Simulation summary

(101) face of α-cristobalite (SiO2) bearing 4.9 single silanols (≡Si–OH) per square nanometre, reaction O-Zr(NMe2)3* + N2H4 → O-Zr(NMe2)2(NHNH2)* + HNMe2 (co-reactant's ligand exchange; following O-H* + Zr(NMe2)4 → O-Zr(NMe2)3* + HNMe2; the grafted Zr is bonded to one O and one OH of the surface), calculated in a cell of 1.63 square nanometers | rev-vdW-DF2//r2SCAN+rVV10 (remark: r2SCAN+rVV10 missed its lab check on barriers; a barrierless path may exist; the starting surface has a lower form) | ΔE‡ relative to the adsorbed reactants 0.67 eV | TS energy relative to isolated reactants -0.19 eV